Calculated properties

Compound  Space group  Functional  Result
tetragonal Cu2HgSnO4  I-42m, No. 121  GGA-PBEsol  DOS near E<sub>F</sub> (about ±0.2 eV) 0.524 states/eV per atom; spin polarization near E<sub>F</sub> -46.43 %; maximum spin magnetic moment on a single atom 0.144 μ_B
Pb<sub>2</sub>InAsO<sub>6</sub>  P4/mmm  LDA  DOS near E<sub>F</sub> (about ±0.2 eV) 0.041 states/eV per atom